DFT results

formula; system; functional; remark; ⁶⁷Zn C_Q [MHz]
amorphous oxide of In and Zn in the atomic ratio 1:2; "Zn atom (bonded to 3 O; 3.92 Å from the defect) at an O vacancy (charge 0; the missing O was bonded to 2 In and 2 Zn; nearest metals Zn at 1.5 Å, Zn at 1.6 Å, In at 2.3 Å, In at 2.6 Å and Zn at 2.9 Å)"; HSE06 on r2SCAN geometries; "such values missed their lab check; a learned potential made the glass"; 52.2